Simulation summary

Formula	System	Method	Remark	Result
clean m-HfO2(-111)	C atom (bonded to 3 H and C; 1.9 Å above the adsorbate-free surface's top heavy atom; one of 2 alike) of intact adsorbed AlEt3, coverage 0.76 per nm²	r²SCAN+rVV10	-	length of the shortest carbon–hydrogen bond 1.09 Å; d_max(C–H) 1.10 Å; d_C-C 1.54 Å
pristine Rh(111)	C atom (bonded to 3 H and C; one of 2 alike) of intact adsorbed AlMe2(OiPr), coverage 1.01 per nm²	r²SCAN+rVV10	partly dissociated, with a bond stretched by over 18%; at best metastable, as a reacted form is lower	length of the shortest carbon–hydrogen bond 1.09 Å; d_max(C–H) 1.10 Å; d_C-C 1.51 Å; Δz above the uppermost heavy atom of the adsorbate-free surface 3.4 Å
p(2×2)-O/Ir(111) (0.25 ML, fcc hollow)	C atom (bonded to 3 H and Si; one of 3 alike) of intact adsorbed SiHMe3, coverage 0.98 per nm²	r²SCAN+rVV10	at best metastable, as a reacted form is lower	length of the shortest carbon–hydrogen bond 1.09 Å; d_max(C–H) 1.10 Å; C-Si bond distance 1.85 Å; Δz above the uppermost heavy atom of the adsorbate-free surface 2.3 Å
(101) surface of α-cristobalite SiO2 with a single-silanol density of 4.9 nm⁻²	C atom (in C6H18N3Si; bonded to 3 H and N; one of 6 alike) of the adsorbed product of the step O-H* + SiH(NMe2)3 → O-Si(NMe2)3* + H2, coverage 0.61 per nm²	r²SCAN+rVV10	the product may have lower forms	length of the shortest carbon–hydrogen bond 1.09 Å; d_max(C–H) 1.10 Å; C-N bond distance 1.45 Å; Δz above the uppermost heavy atom of the adsorbate-free surface 2.6 Å
Ru(0001) slab with an ordered (2×2) overlayer of O adatoms in threefold hcp positions (¼ monolayer)	C atom (bonded to 3 H and B; C-B 1.61 Å; one of 2 alike) of intact adsorbed BMe3, coverage 0.99 per nm²	r²SCAN+rVV10	-	length of the shortest carbon–hydrogen bond 1.09 Å; d_max(C–H) 1.10 Å; Δz above the uppermost heavy atom of the adsorbate-free surface 2.3 Å
hydroxylated α-Al2O3(0001), with 15.3 bridging OH per nm²	C atom (in C9H17N2Zr; bonded to 3 H and N; one of 4 alike) of the adsorbed product of the step O-H* + ZrCp(NMe2)3 → O-Zr(C5H5)(NMe2)2* + HNMe2, coverage 0.73 per nm²	r²SCAN+rVV10	the product may have lower forms	length of the shortest carbon–hydrogen bond 1.09 Å; d_max(C–H) 1.11 Å; C-N bond distance 1.44 Å; Δz above the uppermost heavy atom of the adsorbate-free surface 3.0 Å
pristine Mo(110)	C atom (in C10H24MoN3; bonded to 3 H and C; one of 6 alike) of reacted Mo(NtBu)2(NMe2)2 (split into C10H24MoN3 (on Mo) and C2H6N (on Mo)), coverage 0.65 per nm²	r²SCAN+rVV10	other products may be lower	length of the shortest carbon–hydrogen bond 1.09 Å; d_max(C–H) 1.11 Å; d_C-C 1.53 Å; Δz above the uppermost heavy atom of the adsorbate-free surface 3.0 Å
amorphous InGaZnO4 with 6.9 OH per nm²	C atom (bonded to 3 H and N; C-N 1.46 Å) of intact adsorbed ZrCp(NMe2)3, coverage 0.86 per nm²	r²SCAN+rVV10	one small patch, and a learned potential made the glass; the surface is metastable, as it has a lower form; at best metastable, as a reacted form is lower	length of the shortest carbon–hydrogen bond 1.08 Å; d_max(C–H) 1.10 Å; Δz above the uppermost heavy atom of the adsorbate-free surface -1.2 Å
β-Si3N4(0001) (6.0 NH2/nm², 6.0 NH/nm²)	C atom (in C7H13N2Zr; bonded to 3 H and N; one of 2 alike) of the adsorbed product of the step N-Zr(C5H5)(NMe2)2* + NH3 → N-Zr(C5H5)(NH2)(NMe2)* + HNMe2 (earlier: ZrCp(NMe2)3 binds at N-H and loses NMe2 as HNMe2), coverage 0.67 per nm²	r²SCAN+rVV10	the product may have lower forms	length of the shortest carbon–hydrogen bond 1.09 Å; d_max(C–H) 1.10 Å; C-N bond distance 1.45 Å; Δz above the uppermost heavy atom of the adsorbate-free surface 3.3 Å
pristine W(110)	C atom (in C5H15N2Si; bonded to 3 H and Si, and to W of the surface) of reacted SiMe2(NMe2)2 (split into C5H15N2Si (on W) and CH3 (on W)), coverage 0.88 per nm²	r²SCAN+rVV10	other products may be lower	length of the shortest carbon–hydrogen bond 1.09 Å; d_max(C–H) 1.13 Å; C-Si bond distance 1.91 Å; d(C–W_surf) 2.67 Å; Δz above the uppermost heavy atom of the adsorbate-free surface 2.8 Å